First-principles data

crystal & space group & case & theory & remark & result \\
\hline
Fe3Mn & P63/mmc, #194 & (0001) surface, film 3.9 angstroms in thickness & r²SCAN & - & net spin moment 3.22 μB per atom \\
IrLa4Ru & Cmmm, #65 & (100) surface, film 18.8 angstroms in thickness & r²SCAN & - & mean nearest-neighbour (NN) spacing 2.774 angstrom; extent of the slab's atomic coordinates along the surface normal 17.98 angstrom; minimum interatomic distance 2.494 angstrom \\
TaTiCo6 & Cmmm & - & r²SCAN & doubtful & net spin moment 0.85 μB per atom \\
Ge6Hf5Ti5 & Amm2, #38 & Va_Hf⁰ (next to 5 Ge, 5 Hf and 5 Ti), periodic cell with 32 atoms & r2SCAN+SOC & - & density of electronic states g(E) within roughly 0.4 eV on either side of the Fermi level 0.575 states/eV per atom \\
Mo5N6W & R32, #155 & Sb_Mo (site 1 of 3), on 1 of 20 sublattice sites & EV93 & - & density of electronic states g(E) within roughly 0.4 eV on either side of the Fermi level 0.531 states/eV per atom \\
Nb6C5N & P-31m & neutral N-on-C antisite (site 3 of 3), 36-atom cell, from the pure elements & MS2 & doubtful: it includes the strain energy of another functional's geometry & formation energy -1.60 eV \\
In2Pd & I4/mcm, #140 & (100) surface, film 9.8 angstroms in thickness & HSE06 & doubtful: it includes the strain energy of another functional's geometry & E_surf 0.83 J/m^2 \\
CdInAsS & R3m & (11-20) surface, 12.7 Å film & PET-MAD-S 1.6+D3(BJ) (machine-learned potential) & - & E_surf 0.61 J/m^2 \\
Cs2TeCl4Br2 & I4/mmm & (100) surface, 11.3 Å film & PBEsol & - & ionization energy 6.33 eV \\
BiIn2Sb & P-4m2, #115 & Tl_In, on 1 of 16 sublattice sites & r2SCAN+D4 & - & calculated ε(lowest unoccupied) − ε(highest occupied) 0.000 eV \\
layered lithium niobite & - & Ca_Li, on 1 of 8 sublattice sites & SevenNet-l3i5 (machine-learned potential) & - & substitution energy E_sub -0.70 eV \\
CoGe4La2Pt & Amm2, #38 & (110) surface, film 6.1 angstroms in thickness & PET-OMat-S (machine-learned potential) & - & E_surf 1.02 J/m^2 \\
aluminium monoxycarbide & I-42d, #122 & (110) surface, film 7.8 angstroms in thickness & PBEsol & - & ionization energy 4.96 eV \\
Al3GaIn4P8 & Cm, #8 & Sn_Al (site 2 of 2), on 1 of 6 sublattice sites & r²SCAN & - & substitution energy E_sub 2.39 eV \\
Fe4HfMg & F-43m, #216 & Ti_Hf, on 1 of 4 sublattice sites & r²SCAN & doubtful & density of electronic states g(E) within roughly 0.4 eV on either side of the Fermi level 0.782 states/eV per atom; spin polarization near the Fermi level -47.58 %; net magnetic moment of the simulation cell (spin only) 30.65 Bohr magnetons; largest local magnetic moment (spin contribution) 2.376 Bohr magnetons \\
AuS2Tl & P4/mbm, #127 & (100) surface, film 14.8 angstroms in thickness & HISS+SOC & - & ionization energy 5.95 eV \\